{"compound": "Ir3MoTi4", "space_group": "I4/mmm, no. 139", "method": "r2SCAN", "root mean square Fermi speed [×10⁶ m/s]": 0.40, "coupling weighted logarithmic mean phonon energy [meV]": 15, "coupling weighted root mean square phonon energy [meV]": 20, "lambda times mean square phonon energy [meV²]": 190, "phonon energy below which half of lambda lies [meV]": 13, "highest phonon energy [meV]": 44}
{"compound": "Mo2MnO8", "space_group": "P-1, no. 2", "method": "r2SCAN+U+rVV10", "remark": "without LO-TO splitting", "top optical phonon [cm⁻¹]": 1043}
{"compound": "ordered TiGe1.5Si0.5", "space_group": "Pmma, no. 51", "system": "for T = 600 K", "method": "r2SCAN", "remark": "metallic, and in good metals electrons carry most of the heat; by r2SCAN, their part is 31 W/(m K) at 300 K; the lattice part leaves out scattering by electrons, so may be too high", "lattice thermal conductivity [W/(m K)]": 6.4, "isotopically pure lattice thermal conductivity [W/(m K)]": 6.6, "lattice thermal conductivity in 100 nm grains [W/(m K)]": 4.8, "lattice thermal diffusivity [mm²/s]": 2.5, "isochoric heat capacity [MJ/(m³ K)]": 2.59, "heat capacity weighted anharmonic linewidth percent of frequency": 1.5}
{"compound": "Cu2SO4", "space_group": "Fddd", "method": "r2SCAN + spin-orbit coupling", "undoped conductivity over relaxation time (a, 900 K) [×10¹⁸ per Ω m s]": 0.00062, "undoped conductivity over relaxation time (b, 900 K) [×10¹⁸ per Ω m s]": 0.0011, "undoped conductivity over relaxation time (c, 900 K) [×10¹⁸ per Ω m s]": 0.00052}
{"compound": "VGaCa2O6", "space_group": "P2_1/c, no. 14", "method": "r2SCAN", "vibrational free energy (50 K) [meV/atom]": 64, "vibrational free energy (100 K) [meV/atom]": 63, "vibrational free energy (200 K) [meV/atom]": 55, "vibrational free energy (298 K) [meV/atom]": 39, "vibrational free energy (600 K) [meV/atom]": -45, "vibrational free energy (1000 K) [meV/atom]": -213}
{"compound": "Ti5Ge4", "space_group": "Pnma, no. 62", "method": "PBEsol", "highest phonon energy [meV]": 44}
{"compound": "Ag3SeO3F3", "space_group": "R3, no. 146", "system": "p-type carriers", "method": "HSE06 + spin-orbit coupling", "Seebeck coefficient at 600 K (doping 1e+18 per cm³) [μV/K]": 799, "Seebeck coefficient at 600 K (doping 1e+19 per cm³) [μV/K]": 615, "Seebeck coefficient at 600 K (doping 1e+20 per cm³) [μV/K]": 417, "Seebeck coefficient at 600 K (doping 1e+21 per cm³) [μV/K]": 217}
{"compound": "NaCaSiO4H", "space_group": "P2_1, no. 4", "method": "r2SCAN", "spontaneous polarisation [μC/cm²]": 6.3, "switching barrier upper bound [meV/atom]": 6.5, "polar well depth upper bound [meV/atom]": 6.5, "ideal switching field upper bound [MV/cm]": 21.3, "non-polar reference's energy above the crystal [meV/atom]": 6.5}
{"compound": "FeSr2O3Br", "space_group": "P4/nmm, no. 129", "system": "bromine 3d core state, reference: BiOBr, in space group 129", "method": "r2SCAN", "binding energy from the valence band top [eV]": 67.80, "binding energy shift [eV]": 1.50, "initial state part of the shift [eV]": 0.92, "screening part of the shift [eV]": 0.59}
{"compound": "CsI", "space_group": "Fm-3m, no. 225", "method": "r2SCAN+rVV10", "highest phonon frequency [cm-1]": 91, "highest longitudinal phonon frequency at gamma [cm-1]": 91, "mean phonon frequency [cm-1]": 52, "Debye temperature of the mean phonon frequency [K]": 99, "widest phonon gap [cm-1]": 0, "zero point energy [meV/atom]": 9.6, "experiment": "CsI (CsCl type, Pm-3m): zone-centre LO phonon = 88 cm⁻¹; CsI (Pm-3m): Debye temperature = 102 K (from measurements near half the Debye temperature)"}
{"compound": "GaCaSrGeN", "space_group": "P2_1/m, no. 11", "method": "HSE06 + spin-orbit coupling", "undoped carriers of each sign (300 K) [per cm³]": 1.8e+15, "undoped carriers of each sign (600 K) [per cm³]": 5.8e+17, "undoped carriers of each sign (900 K) [per cm³]": 5.4e+18}
{"compound": "TiZrAs", "space_group": "I4/mmm, no. 139", "method": "r2SCAN", "zero point swelling [% of volume]": 0.38, "volume at 300 K [Å³/atom]": 17.84, "density at 300 K [g/cm³]": 6.64, "static bulk modulus [GPa]": 144, "bulk modulus at 0 K [GPa]": 142, "bulk modulus at 300 K [GPa]": 139}